[DFT (r2SCAN)] Σ3 (112) symmetric tilt grain boundary about the [1-10] axis in CsCl-type RuAl, with Si substituting for Al, 1.15 solutes per nm² of boundary (remark: not checked against measurements; the solute's site lies off the boundary plane): segregation energy from the same sort of site in bulk RuAl (negative if bound) at the most stable site = 0.09 eV